{"compound": "Mg2Ga2Se3Te2", "space_group": "P-3m1", "system": "on the lattice of Mg2Al2Se3Te2", "method": "rev-vdW-DF2", "mean distance to the nearest neighbour [Å]": 2.547, "mean distance from the Ga site to its first shell of neighbours [Å]": 2.347}
{"compound": "Zr2RuIn", "space_group": "P4/mmm", "system": "on the lattice of Zr2FeIn", "method": "optB86b-vdW", "remark": "doubtful", "mean Fermi velocity [10⁵ m/s]": 2.654}
{"compound": "In2GaAl2P5", "space_group": "R3m", "system": "under an applied pressure of 1 GPa", "method": "r2SCAN meta-GGA", "remark": "without LO-TO splitting", "top optical phonon [cm-1]": 467}
{"compound": "CaIn2PbI5Br", "space_group": "P1", "method": "DFT (PBEsol)", "mean electronic relative permittivity": 5.317, "long-wavelength refractive index (mean over directions)": 2.306}